Computed values

When NiIrRu<sub>2</sub> in No. 10 (at p = 20 GPa) is calculated with GGA-PBEsol, the DOS near E<sub>F</sub> (about ±0.2 eV) is 1.111 states/eV per atom and the average v<sub>F</sub> is 4.181 10⁵ m/s. Experimentally, unstrained AgCsF3 (tetragonal distorted perovskite, I4/mcm) has a = 6.489, c = 8.52 Å. When AgCsF<sub>3</sub> in No. 140 (biaxially strained by -1.2% in the (100) plane) is calculated with r²SCAN, the c-axis lattice parameter is 8.624 Å, the ρ<sub>calc</sub> is 5.718 g cm⁻³, the mean nearest-neighbour (NN) spacing is 2.315 Å, the shortest Ag–neighbor distance in the first coordination shell is 2.102 Å, the first-shell Ag bond distance (max.) is 2.156 Å and the out-of-plane strain ε<sub>⊥</sub> for the (100) orientation is 1.418 %. We ran GGA-PBEsol on NbTiCN in No. 123 and found that its Debye characteristic temperature from elastic data is 824.3 K. When KCsBrI in No. 99 (biaxially strained by -1% in the (100) plane) is calculated with GGA-PBEsol, the c-axis lattice parameter is 7.394 Å, the ρ<sub>calc</sub> is 3.410 g cm⁻³, the mean nearest-neighbour (NN) spacing is 3.425 Å, the shortest Cs–neighbor distance in the first coordination shell is 3.538 Å, the first-shell Cs bond distance (max.) is 3.706 Å and the out-of-plane strain ε<sub>⊥</sub> for the (100) orientation is 0.880 %.